Simulation summary

Compound; Space group; Case; Functional; Remark; E_f [eV]
AgNa2AsS4; I-4, No. 82; neutral arsenic self-interstitial (As_i), 32-atom cell, from the pure elements; MACE-MPA-0 (machine-learned potential); -; 1.0
ordered Cd0.4Zn0.6Te; Cm, No. 8; neutral tellurium vacancy (VTe) (site 4 of 5), 30-atom cell, from the pure elements; BEEF-vdW; doubtful: it includes the strain energy of another functional's geometry; 2.3
Ta2Ba3LiO9; P-3m1, No. 164; neutral barium vacancy (VBa) (site 1 of 2), 30-atom cell, from the pure elements; HSE06; doubtful: it includes the strain energy of another functional's geometry; 11.2
ordered In0.25Ga0.75S; R3m, No. 160; neutral indium-on-sulfur antisite (InS) (site 2 of 4), 32-atom cell, from the pure elements; LDA; doubtful: it includes the strain energy of another functional's geometry; 2.9
AgYMg2; Cmcm, No. 63; neutral boron interstitial (B_i), 32-atom cell, from the pure elements; HSE06; doubtful: it includes the strain energy of another functional's geometry; 1.1
Ni12PtFe3; Pmmm, No. 47; neutral nickel-on-iron antisite (NiFe) (site 1 of 2), 32-atom cell, from the pure elements; PET-OMat-S (machine-learned potential); -; 0.3
AlGa3In3Sb7; Cm, No. 8; neutral indium self-interstitial (In_i), 42-atom cell, from the pure elements; LDA; doubtful: it includes the strain energy of another functional's geometry; 1.1
ordered Ba0.5Ca0.5ZnSn; P-3m1, No. 164; neutral barium vacancy (VBa), 24-atom cell, from the pure elements; r2SCAN; -; 3.4
PtRuHfSi2; I-4m2, No. 119; neutral ruthenium-on-platinum antisite (RuPt), 45-atom cell, from the pure elements; r2SCAN; -; 0.1
Ga4N2AsSb; P-4m2, No. 115; neutral gallium-on-arsenic antisite (GaAs), 32-atom cell, from the pure elements; HSE06; doubtful: it includes the strain energy of another functional's geometry; 1.6
MnPd2Ga; P4/mmm; neutral Pd-on-Ga antisite, 32-atom cell, from the pure elements; r2SCAN; doubtful: it includes the strain energy of another functional's geometry; 0.0
SrCo2GeP; I4mm; neutral P-on-Co antisite, 25-atom cell, from the pure elements; HSE06; doubtful: it includes the strain energy of another functional's geometry; 1.6
InIr2Ti2; P4/mbm, No. 127; neutral iridium vacancy (VIr), 40-atom cell, from the pure elements; HSE06; doubtful: it includes the strain energy of another functional's geometry; 2.7
Cu2NiSr; R3m, No. 160; neutral copper vacancy (VCu) (site 2 of 2), 32-atom cell, from the pure elements; SCAN+rVV10; doubtful: it includes the strain energy of another functional's geometry; 1.0
Ga3BaSi; I4mm, No. 107; neutral barium self-interstitial (Ba_i), 45-atom cell, from the pure elements; SOGGA; doubtful: it includes the strain energy of another functional's geometry; 2.9
RhZr2Mg; P4mm, No. 99; neutral zirconium vacancy (VZr) (4-fold site), 32-atom cell, from the pure elements; PET-OMAD-S (machine-learned potential); -; 3.4
Sn3Pb4Se2Te5; Cm, No. 8; neutral tellurium vacancy (VTe) (site 5 of 5), 42-atom cell, from the pure elements; optB88-vdW; doubtful: it includes the strain energy of another functional's geometry; 1.9
selenium (Se); P212121, No. 19; neutral lattice vacancy (VSe) (site 2 of 4), 32-atom cell, from the pure elements; PET-MAD-S 1.6+D3(BJ) (machine-learned potential); -; 0.1
Ta2WSe4Te2; P3m1; neutral Te vacancy (site 2 of 2), 36-atom cell, from the pure elements; vdW-DF-cx; doubtful: it includes the strain energy of another functional's geometry; 2.3
ZnFe4Ta; F-43m, No. 216; neutral nitrogen interstitial (N_i), 24-atom cell, from the pure elements; HSE06; doubtful: it includes the strain energy of another functional's geometry; 1.7
ordered Sc0.375In0.125Al0.5N; Pm, No. 6; neutral nitrogen vacancy (VN) (site 2 of 8), 48-atom cell, from the pure elements; HSE06; -; 4.5
Zr4P3S; R-3m, No. 166; neutral phosphorus vacancy (VP) (site 2 of 2), 32-atom cell, from the pure elements; OFR2; doubtful: it includes the strain energy of another functional's geometry; 3.4
ScYB4; P6/mmm, No. 191; neutral yttrium vacancy (VY), 24-atom cell, from the pure elements; rev-vdW-DF2; doubtful: it includes the strain energy of another functional's geometry; 4.3
Si7C5; Pm, No. 6; neutral carbon vacancy (VC) (site 5 of 5), 24-atom cell, C-rich; PET-OMAD-S (machine-learned potential); -; 1.3